First-principles data

r2SCAN+rVV10 with HSE06 band edges predicts that N at the O position in cesium silver oxide (CsAgO) in I4/mmm has an emission FWHM at 300 K for hole capture in charge state -1 of 0.34 eV.
r2SCAN with HSE06 band edges gives Sb at the Sn position in α-BaSn(PO4)2 an emission FWHM at 300 K for hole capture in charge state -1 of 0.83 eV.
r2SCAN with HSE06 band edges gives Ni at the Si position in 21R-SiC (site 3a at 0 0 0.24) an emission FWHM at 300 K for hole capture in charge state -1 of 0.36 eV.
r2SCAN with HSE06 band edges predicts that C at the O position in ZnSeO3 in Pnma (site 8d at 0.19 0.08 0.37) (remark: further charges may be stable) has an emission FWHM at 300 K for hole capture in charge state -2 of 0.64 eV.